DFT results

Within HSE06, an O vacancy in amorphous InGaZnO4 (168-atom sample no. 1, Fermi level at the conduction band minimum, against ½O2) (remark: a learned potential made the glass; not checked against measurements) is found to have a formation energy at the most stable site (charge +2) of 2.06 eV and a formation energy at the most stable site (charge 0) of 2.29 eV.

Within HSE06, a-In-Zn-O (In:Zn = 5:1) containing an H_i defect (structure 3, 174 atoms per cell, E$_{F}$ = E$_{C}$, μ = ½E(H$_{2}$)) (remark: a learned potential made the glass; not checked against measurements) is found to have a formation energy at the most stable site (charge +1) of -1.70 eV and a formation energy at the most stable site (charge -1, counting only the hydride at -1) of 0.82 eV.

a-In-Ga-O (In:Ga = 1:1) containing an H_i defect (structure 7, 180 atoms per cell, E$_{F}$ = E$_{C}$, μ = ½E(H$_{2}$)) was studied in HSE06 (remark: a learned potential made the glass; not checked against measurements; includes a lasting rearrangement of the glass), where its formation energy at the most stable site (charge -1, as a hydroxyl beside two trapped electrons) equals -0.09 eV.

interstitial H in a non-crystalline In-Ga-Zn mixed oxide (In:Ga:Zn = 2:1:2 by moles of metal) (structure 1, 161 atoms per cell, E$_{F}$ = E$_{C}$, μ = ½E(H$_{2}$)) was studied in HSE06 (remark: a learned potential made the glass; not checked against measurements; the trap may ionise in a larger cell; includes a lasting rearrangement of the glass), where its formation energy at the most stable site (charge -1, as a hydroxyl beside two trapped electrons) equals 0.33 eV.

Within HSE06 (relaxed in HSE06), interstitial H in amorphous In-Ga-Zn oxide (In:Ga:Zn = 5:1:6) (162-atom sample no. 6, Fermi level at the conduction band minimum, against ½H2) (remark: a learned potential made the glass; not checked against measurements; includes a lasting rearrangement of the glass) is found to have a formation energy at the most stable site (charge -1, as a hydroxyl beside two trapped electrons) of 0.38 eV.

a-In-Zn-O (In:Zn = 1:2) containing an H_i defect (structure 1, 156 atoms per cell, E$_{F}$ = E$_{C}$, μ = ½E(H$_{2}$)) was studied in DD-PBE0 (remark: a learned potential made the glass; not checked against measurements), where its formation energy at the most stable site (charge +1) equals -0.82 eV and its formation energy at the most stable site (charge -1, counting only the hydride at -1) equals 0.66 eV.

Within HISS, O-vacancy defect in amorphous In$_{2}$O$_{3}$ (structure 7, 180 atoms per cell, E$_{F}$ = E$_{C}$, μ = ½E(O$_{2}$)) (remark: a learned potential made the glass; not checked against measurements) is found to have a formation energy at the most stable site (charge +2) of 2.08 eV and a formation energy at the most stable site (charge 0) of 2.38 eV.

an O vacancy in amorphous In-Ga oxide (In:Ga = 3:1) (180-atom sample no. 6, Fermi level at the conduction band minimum, against ½O2) was studied in HSE06 (relaxed in HSE06) (remark: a learned potential made the glass; not checked against measurements), where its formation energy at the most stable site (charge +2) equals 1.50 eV and its formation energy at the most stable site (charge 0) equals 2.15 eV.